Simulation summary

- Nb (niobium metal) (Im-3m, cubic), vacancy-trapped carbon, carbon with 6 Nb in its first coordination shell: r2SCAN shortest C-Nb distance 2.10 Å, distance of C from the nearest ideal Nb site (an occupied one) 1.55 Å, distance of C from the nearest vacated Nb site 3.9 Å